Calculated properties

According to DFT (PBEsol), a Mo_Hf center (12-fold site) in Hf5Te4 [I4/m] (10% Mo doping) has a DOS within ~0.4 eV of EF of 0.478 states/eV per atom.

According to DFT-LDA, Ta2NiPtSi2 [P-4m2] has a DOS within ~0.4 eV of EF of 0.906 states/eV per atom.

At the DFT (PBEsol) level, a Ti_Ge× center (next to 5 Ge, 2 Mo and 3 Ti) in TiMo2Ge6 [C222] (36-site supercell) shows a DOS within ~0.4 eV of EF of 0.408 states/eV per atom.

At the DFT (PBEsol) level, a Cr_Ru center in CsCl-type ruthenium monosilicide [Pm-3m] (1/16 substitution) (remark: doubtful) shows a DOS within ~0.4 eV of EF of 0.296 states/eV per atom.